{"compound": "diffusion of the pair of substitutional Si and a vacancy on Ni sites along the Σ5 (310)[001] symmetric tilt grain boundary in CsCl-type NiAl", "method": "r2SCAN", "remark": "not checked against measurements; a path might leave an antisite behind; the defect's lowest form includes an antisite, and might come apart; a lower path may exist", "migration barrier along the easiest direction, referenced to bulk [eV]": -1.51, "migration barrier in the easiest direction minus the bulk's, plus the segregation energy [eV]": -3.07}